r2SCAN predicts that AlNiYb (10-10) (P-62m, hexagonal) (22.8 Å thick film) (remark: doubtful) has an average DOS within approximately ±0.2 eV of the Fermi level of 1.609 states/eV per atom.

r2SCAN gives Ga3NiSi2Y3 (10-10) (P-62m, hexagonal) (11.8 Å thick film) an average DOS within approximately ±0.2 eV of the Fermi level of 0.303 states/eV per atom.